| Crystal | Symmetry | Functional | Result |
|---|---|---|---|
| rhombohedral ScNi₉In₂ | R3̄m | DFT-r2SCAN | average Bader volume per Sc atom 10.8 Å^3; average Bader volume per Ni atom 12.5 Å^3; average Bader volume per In atom 16.2 Å^3 |
| triclinic C₁₁H₁₅CuN₃O₅ | P1̄ | r2SCAN+rVV10 | average Bader volume per N atom 16.0 Å^3; average Bader volume per H atom 4.8 Å^3; average Bader volume per Cu atom 11.5 Å^3; average Bader volume per C atom 8.7 Å^3; average Bader volume per O atom 15.6 Å^3 |
| orthorhombic ZnTe (zinc telluride) | Cmcm | r2SCAN+rVV10 | average Bader volume per Zn atom 15.1 Å^3; average Bader volume per Te atom 33.5 Å^3 |
| trigonal Ti₄Sn₂CN | P3̄m1 | DFT-r2SCAN | average Bader volume per Ti atom 9.9 Å^3; average Bader volume per Sn atom 25.8 Å^3; average Bader volume per C atom 13.8 Å^3; average Bader volume per N atom 12.2 Å^3 |
| tetragonal MnZnSn₄ | I4/mcm | DFT-r2SCAN | average Bader volume per Mn atom 14.4 Å^3; average Bader volume per Zn atom 17.0 Å^3; average Bader volume per Sn atom 25.6 Å^3 |
| RhPt2Ag | R-3m | DFT-r2SCAN | average Bader volume per Rh atom 13.9 Å^3; average Bader volume per Pt atom 16.4 Å^3; average Bader volume per Ag atom 14.7 Å^3 |
| rhombohedral Tl₃(SeO₄)₂ | R3̄m | r2SCAN+rVV10 | average Bader volume per Tl atom 23.8 Å^3; average Bader volume per Se atom 8.2 Å^3; average Bader volume per O atom 14.7 Å^3 |
| orthorhombic Bi₃RhO₇ | C222₁ | DFT-r2SCAN | average Bader volume per Bi atom 16.6 Å^3; average Bader volume per Rh atom 11.4 Å^3; average Bader volume per O atom 12.9 Å^3 |